Calculated properties

r²SCAN run on an O vacancy holding one H in amorphous Ga2O3, charge +1, with H bonded to Ga at 1.74 Å, Ga at 1.77 Å, and 2.49 Å from the nearest O (remark: a learned potential made the glass; this method's wavenumbers just missed their lab check) finished: highest H vibrational frequency in the harmonic approximation = 1552 1/cm, Bader charge on H = -0.49 e